Calculated properties

revTPSS run on orthorhombic PbSrRu2O6 in Imm2 finished: magnetization M = 0.37 μ_B/atom
rigid-ion Morse (force field) run on rhombohedral ScAl3O6 in R3, ε_biax = -1.5% in the (0001) plane, all other strains zero finished: E_strained − E_unstrained = 8.441 meV/atom, average in-plane stress (σ_xx + σ_yy)/2 (tensile > 0) = -10.10 GPa
Tersoff (force field) run on monoclinic Ge2Si in C2/m, under an applied pressure of 4 GPa finished: min. optical phonon freq. at Γ (imag. as negative) = 142.6 cm-1
DFT (PBEsol) run on trigonal Co2Cu in P-3m1, +2% isotropic strain within the (0001) plane finished: DOS within ~0.2 eV of E_F = 0.750 states/eV per atom, average v_F = 3.680 10⁵ m/s, spin polarisation in the vicinity of the Fermi level = -56.11 %, maximum site-projected spin moment = 1.604 μ_B, average in-plane stress (σ_xx + σ_yy)/2 (tensile > 0) = 8.198 GPa
DFT (PBEsol) run on Cd2SSe in P-4m2, -1% uniaxial strain along [100] finished: E_strained − E_unstrained = 0.739 meV/atom, applied uniaxial stress (σ > 0 for tension) = -0.506 GPa
DFT-LDA run on hexagonal Ge3Hf3N8 in P-6 finished: calculated smallest direct gap = 1.638 eV
PET-MAD-S 1.6 (machine-learned potential) run on orthorhombic Pt3Zn3SnSb in Pmm2 (remark: doubtful: it relaxed to a cell whose proportions differ from the given one's by over 8%) finished: min. optical phonon freq. at Γ (imag. as negative) = 28.14 cm-1
DFT (PBEsol) run on hexagonal NdNiPdAl3 in P6_3/mmc finished: magnetization M = 0.55 μ_B/atom
PBE+D3(BJ) run on CuGaOSe in Pmm2, at 2 GPa finished: cell volume per atom = 15.0 Å³/atom
PET-OMAD-S+D3(BJ) (machine-learned potential) run on tetragonal GaAlAs2 in P-4m2 finished: compression modulus = 71 GPa
r2SCAN meta-GGA run on orthorhombic PdAu2In3 in Cmmm finished: unit cell dimension a = 9.517 Å, b = 14.49 Å, unit cell dimension c = 3.789 Å, crystal density = 10.74 g/cm3, ⟨d_NN⟩ = 2.758 Å, min. In–1NN distance = 2.694 Å
DFT (PBEsol) run on trigonal magnesium germanium nitride in P3m1 (remark: doubtful) finished: ΔH_f = -0.45 eV per atom